Simulation summary

[r²SCANh] LiAlAs₂ (space group Pca2₁): theoretical smallest direct gap = 2.32 eV, density ρ = 3.74 g/cm3
[r²SCAN+rVV10] SrN₂ (space group I4/mmm): density ρ = 4.21 g/cm3, atomisation energy per atom = 4.58 eV per atom, electronic density of states at the Fermi level N(EF) = 0.057 per eV per atom
[r²SCAN] SrWO₄ (010) surface (space group P2₁/c): IP = 7.63 eV
[r²SCAN] Li₂BeF₄ (space group Cmcm): ΔHf = -3.31 eV per atom; vs experimental value: Li2BeF4 (R-3): formation enthalpy -2274 kJ/mol (298 K)
[r²SCAN] Ba3Pd2S (space group Pmmn): ΔHf = -1.17 eV per atom
[r²SCAN] SrOs₃RhB₄ (space group I-4): ΔHf = -0.22 eV per atom
[HSE] Bi₃SnO₇ (space group C222₁): theoretical smallest direct gap = 0.74 eV
[r²SCAN] FeCo6Ni3 (space group P4/mmm): incompressibility = 213 GPa
[r²SCAN+rVV10] Rb2HfTe2F (space group P-3m1): plasma energy (minimum over polarisation directions) = 0.40 eV, intermediate-to-maximum principal plasma frequency ratio = 1, solar-weighted absorptance of a planar surface = 71 %, T_vis (daylight, 200 nm thick film) = 3 %, LSPR quality factor −ε′/ε″ (λ = 555 nm) = 0.00, reflectance R at λ = 555 nm = 21 %
[GGA-PBEsol] PtGeTe (space group Pca21): density ρ = 10.71 g/cm3, energy relative to the most stable decomposition products = -98 meV per atom, electronic density of states at the Fermi level N(EF) = 0.02 per eV per atom
[HSE] CaTe₂ (space group Pa-3): theoretical bandgap energy = 2.60 eV
[r²SCAN+rVV10] BaCu₂SnTe₄ (space group Ama2): volume per atom = 31.6 Å³ per atom
[r²SCAN] Nb3VO8 (space group P-4m2), wavelength: 633, thickness: 10: plasma energy (minimum over polarisation directions) = 0.23 eV, intermediate-to-maximum principal plasma frequency ratio = 1, energy width ΔE of the transparent range above the lowest plasmon resonance = 0.00 eV, reflectance R at λ = 633 nm = 37 %, LSPR quality factor −ε′/ε″ (λ = 633 nm) = 0.00, CIE 1976 lightness (L*) = 47
[r²SCAN] Y₃C₂ (space group R-3m): volume per atom = 21.5 Å³ per atom
[HSE] Rb2CuNbTe4 (space group Pca21): theoretical bandgap energy = 1.79 eV
[r²SCAN+rVV10] InTe (01-18) surface (space group R3m) (remark: may be polar): surface energy σ = 0.44 J m⁻²